{"formula": "A15 Cr3Rh", "case": "Ca at the Cr position (Ca_Cr), 1 in 24", "xc": "PBEsol+DMFT", "maximum dynamically screened moment of a d shell in the paramagnetic state [μ_B]": 2.172, "largest equal-time local magnetic moment of any d shell [μ_B]": 2.917}
{"formula": "hexagonal vanadium molybdenum niobium selenide (VMo2NbSe8)", "sg": "P-6m2, no. 187", "xc": "PBEsol+DMFT", "maximum dynamically screened moment of a d shell in the paramagnetic state [μ_B]": 0.692, "largest equal-time local magnetic moment of any d shell [μ_B]": 1.918}
{"formula": "cubic manganese cobalt antimonide (MnCoSb)", "sg": "Fm-3m, no. 225", "case": "Ge at the Sb position (Ge_Sb) (site 1 of 2), 1 in 8", "xc": "PBEsol+DMFT", "maximum dynamically screened moment of a d shell in the paramagnetic state [μ_B]": 3.634, "largest equal-time local magnetic moment of any d shell [μ_B]": 3.761}
{"formula": "NiCu3O6", "sg": "Cmmm", "xc": "PBEsol+DMFT", "maximum dynamically screened moment of a d shell in the paramagnetic state [μ_B]": 1.171, "largest equal-time local magnetic moment of any d shell [μ_B]": 1.546}
{"formula": "L12 FeNi3", "sg": "Pm-3m, no. 221", "xc": "PBEsol+DMFT", "maximum dynamically screened moment of a d shell in the paramagnetic state [μ_B]": 2.527, "largest equal-time local magnetic moment of any d shell [μ_B]": 2.749}
{"formula": "hexagonal yttrium manganese aluminum sulfide (Y3MnAlS7)", "sg": "P63, no. 173", "xc": "PBEsol+DMFT", "remark": "not the ground state", "maximum dynamically screened moment of a d shell in the paramagnetic state [μ_B]": 4.666, "largest equal-time local magnetic moment of any d shell [μ_B]": 4.702}
{"formula": "rhombohedral Ir2Co5 intermetallic", "sg": "R-3m, no. 166", "xc": "PBEsol+DMFT", "maximum dynamically screened moment of a d shell in the paramagnetic state [μ_B]": 0.795, "largest equal-time local magnetic moment of any d shell [μ_B]": 1.632, "mass enhancement m*/m": 1.955}
{"formula": "hexagonal barium manganese nitride (Ba3MnN3)", "sg": "P63/m, no. 176", "xc": "PBEsol+DMFT", "maximum dynamically screened moment of a d shell in the paramagnetic state [μ_B]": 1.351, "largest equal-time local magnetic moment of any d shell [μ_B]": 2.115, "mass enhancement m*/m": 2.539}
{"formula": "enargite-type Cu3PS4", "case": "Mn at the Cu position (Mn_Cu) (site 1 of 2), 1 in 12", "xc": "PBEsol+DMFT", "maximum dynamically screened moment of a d shell in the paramagnetic state [μ_B]": 4.636, "largest equal-time local magnetic moment of any d shell [μ_B]": 4.679}
{"formula": "L12 PtNi3", "sg": "Pm-3m", "case": "Re substituting for Pt, 1 in 8", "xc": "PBEsol+DMFT", "maximum dynamically screened moment of a d shell in the paramagnetic state [μ_B]": 0.294, "largest equal-time local magnetic moment of any d shell [μ_B]": 1.057}
{"formula": "triclinic tantalum manganese selenide (Ta2MnSe4)", "sg": "P-1, no. 2", "case": "neutral missing Ta atom (V_Ta), 28-atom cell", "xc": "PBEsol+DMFT", "maximum dynamically screened moment of a d shell in the paramagnetic state [μ_B]": 4.172, "largest equal-time local magnetic moment of any d shell [μ_B]": 4.247}
{"formula": "cubic TiMnPtAl intermetallic", "sg": "F-43m, no. 216", "case": "Ir at the Pt position (Ir_Pt), 1 in 8", "xc": "PBEsol+DMFT", "maximum dynamically screened moment of a d shell in the paramagnetic state [μ_B]": 1.988, "largest equal-time local magnetic moment of any d shell [μ_B]": 2.545}